cubic K2LiAlF6 [Fm-3m, no. 225] by r²SCAN => density 3.15 g/cm³, energy above competing phases -34 meV/atom, cohesive energy 4.71 eV/atom [observed: K2LiAlF6 (high-temperature form, P3m1): density = 2.996 g/cm³ (single crystal, directly measured density)]
CaCo2H6 [Pmma, no. 51] by r²SCAN => density 3.73 g/cm³, energy above competing phases 80 meV/atom, cohesive energy 3.07 eV/atom, states at Fermi level 0.15 per eV per atom
Sr3P2 [I-42d], no spin by r²SCAN => density 3.54 g/cm³, cohesive energy 3.69 eV/atom [observed: Sr3P2 (phase not stated): density = 2.68 g/cm³]
Fe3Co2 [R-3m, no. 166] by r²SCAN => density 8.27 g/cm³, energy above competing phases 33 meV/atom, cohesive energy 4.85 eV/atom, states at Fermi level 0.42 per eV per atom
Ag2MnSnS4 [Pmn21] by r²SCAN => density 4.55 g/cm³, energy above competing phases 5 meV/atom, cohesive energy 3.53 eV/atom [observed: density = 4.574 g/cm³ (agmantinite, orthorhombic, calculated from X-ray cell)]
LiBeAsO4 [I-4, no. 82] by r²SCAN => density 3.47 g/cm³, energy above competing phases -32 meV/atom, cohesive energy 4.92 eV/atom
NiPtSn2 [P-3m1, no. 164] by r²SCAN => density 10.95 g/cm³, energy above competing phases -20 meV/atom, cohesive energy 4.65 eV/atom, states at Fermi level 0.41 per eV per atom
Sm2CuS [Cmcm] by r²SCAN+rVV10 => density 7.20 g/cm³, energy above competing phases 9 meV/atom, states at Fermi level 0.49 per eV per atom
LiSbS [P4/nmm, no. 129] by r²SCAN => density 3.85 g/cm³, energy above competing phases 36 meV/atom, cohesive energy 3.18 eV/atom, states at Fermi level 0.09 per eV per atom
GdPdZn [Pnma] by r²SCAN => density 9.22 g/cm³, energy above competing phases -45 meV/atom, cohesive energy 3.92 eV/atom, states at Fermi level 0.60 per eV per atom
BaSO4 [Pnma] by r²SCAN => density 4.45 g/cm³, energy above competing phases -157 meV/atom, cohesive energy 5.18 eV/atom [observed: density = 4.5 g/cm³ (rhombic), cohesive energy = 2929 kJ/mol (298 K, standard enthalpy of atomisation)]
Ba2YO4 [I4/mmm] by r²SCAN => density 5.51 g/cm³, energy above competing phases 115 meV/atom, cohesive energy 5.69 eV/atom, states at Fermi level 0.57 per eV per atom
Zn3Ni2Mn4O12 [C2/c] by r²SCAN+U => density 5.54 g/cm³, energy above competing phases 12 meV/atom
Ca2VO4 [Pbam] by r²SCAN+U => density 3.89 g/cm³, energy above competing phases 24 meV/atom
Sc2Co5AlB2 [P4/mbm, no. 127] by r²SCAN => density 6.50 g/cm³, energy above competing phases -36 meV/atom, cohesive energy 5.27 eV/atom, states at Fermi level 0.24 per eV per atom
MgB2O4 [Pbcn, no. 60] by r²SCAN+rVV10 => density 2.73 g/cm³, energy above competing phases 69 meV/atom, cohesive energy 6.41 eV/atom
HgAl2O(BO3)2 [R32, no. 155] by r²SCAN => density 4.10 g/cm³, energy above competing phases 58 meV/atom, cohesive energy 5.81 eV/atom
LaNiO2(O2) [P-1, no. 2] by r²SCAN => density 5.66 g/cm³, energy above competing phases 185 meV/atom, cohesive energy 5.22 eV/atom
CdAsP [I2_12_12_1, no. 24] by r²SCAN+rVV10 => density 5.17 g/cm³, energy above competing phases 24 meV/atom, cohesive energy 2.78 eV/atom
Ca3C3Br2 [Cmcm] by r²SCAN => density 3.29 g/cm³, energy above competing phases -15 meV/atom, cohesive energy 5.03 eV/atom
Cu7Mn11O24 [P1] by r²SCAN+U+rVV10 => density 5.48 g/cm³, energy above competing phases 25 meV/atom, states at Fermi level 0.06 per eV per atom
AlSiO3(OH) [P2_1/c, no. 14] by r²SCAN+rVV10 => density 3.75 g/cm³, energy above competing phases 44 meV/atom, cohesive energy 5.91 eV/atom [observed: density = 3.84 g/cm³ (phase Egg)]
Y3NiAlTe7 [P6_3, no. 173] by r²SCAN => density 5.87 g/cm³, energy above competing phases 92 meV/atom, cohesive energy 4.17 eV/atom
(C4H4N2)(C2I2) [P-1, no. 2] by r²SCAN+rVV10 => density 2.81 g/cm³, energy above competing phases 530 meV/atom, cohesive energy 4.55 eV/atom
BaV3O8 [P2_1/m, no. 11] by r²SCAN+U+rVV10 => density 4.38 g/cm³, energy above competing phases -24 meV/atom
PbZnF6 [R-3, no. 148] by r²SCAN => density 5.80 g/cm³, energy above competing phases -32 meV/atom, cohesive energy 3.49 eV/atom
YInTe2 [R-3m, no. 166] by r²SCAN+rVV10 => density 5.73 g/cm³, energy above competing phases 19 meV/atom, cohesive energy 4.14 eV/atom
BI3 [P6_3/m, no. 176] by rev-vdW-DF2 => density 4.31 g/cm³ [observed: density = 3.96 g/cm³ (298 K)]
CaAl2O4-II by r²SCAN => density 3.00 g/cm³, energy above competing phases 10 meV/atom, cohesive energy 6.26 eV/atom [observed: density = 2.98 g/cm³]
O3-type NaCoO2, nonmagnetic calculation by r²SCAN+U => density 5.08 g/cm³
Ti2VO4 [C2/c, no. 15] by r²SCAN+U => density 4.44 g/cm³, energy above competing phases 54 meV/atom
Ag2CuAsSe4 [I-4] by PBEsol => density 5.89 g/cm³, energy above competing phases 39 meV/atom, states at Fermi level 0.12 per eV per atom